PET-OMat-S (machine-learned potential) predicts that the tantalum niobium boride Ta₂NbB₂ in No. 127 has an elastic stiffness coefficient c44 of 169.4 GPa, a maximum zone-centre phonon frequency ω_max of the modelled cell of 612.3 1/cm, an energy of mixing ΔE_mix (reference states: Nb₃B₂ and Ta₃B₂, both in space group P4/mbm) of 5.498 meV atom⁻¹, a Poisson's ratio νH in the Hill approximation of 0.241, a polycrystalline longitudinal sound velocity of 6.110 km s⁻¹ and a transverse wave speed cT in a polycrystalline solid of 3.571 km s⁻¹.
SevenNet-0+D3(BJ) (machine-learned potential) gives NaLaOSe in No. 160 (remark: doubtful: the cell is unstable against strain in DFT) an elastic stiffness coefficient c44 of 17.11 GPa.